Calculated properties

TiNbNi8Ga2 [P-1] | r2SCAN+rVV10 | mixing enthalpy with respect to C2/m TiNi4Ga and C2/m NbNi4Ga -0.539 meV per atom